Computed values

V4Cr3Fe in C2 by MACE-MPA-0 (machine-learned potential) -> modulus of rigidity (Hill average) 85.87 GPa, VRH-averaged elastic modulus E 228.4 GPa, frequency of the highest optical mode at Γ in the computed cell 310.0 cm^-1, mixing enthalpy with respect to Imma VCr and Imma VFe 12.81 meV per atom, Poisson's ratio (Voigt–Reuss–Hill average) 0.330, longitudinal sound velocity v_l (polycrystalline) 6.958 km/s
ZrRuFeSn in F-43m, No. 216, uniaxial strain ε = +2.4% along [110] by rMS-RPBEl -> energy relative to the unstrained structure 7.685 meV per atom, uniaxial stress σ (positive in tension) 6.551 GPa
Mn3Co4Ge in I4/mmm, +0.8% biaxial strain in the (100) plane by HSE06 -> electronic DOS in a window of about ±0.2 eV centered on the Fermi energy 0.396 states/eV per atom, spin polarisation in the vicinity of the Fermi level -31.90 %, maximum spin magnetic moment on a single atom 3.889 Bohr magnetons
Cu2ZnGeS2Se2 in Fmm2, No. 42 by PBEsol (remark: without LO-TO splitting) -> ω_max(Γ) 331 cm^-1
BaPb2N2 in P-3m1, on the lattice of BaCd2N2 by HSE06 -> softest optical mode frequency at q = 0 (negative if unstable) 91.94 cm^-1
CaLaRu2Sn2 in P4mm, No. 99 by PBEsol -> volume 23.8 Å3/atom
Ru2Cu in I4/mmm by LDA -> electronic DOS in a window of about ±0.2 eV centered on the Fermi energy 0.743 states/eV per atom, mean Fermi velocity ⟨v_F⟩ 4.979 10⁵ m/s
Ti2Ag in I4/mmm, +1% uniaxial strain along [100] by PBEsol -> theoretical bandgap 0.00 eV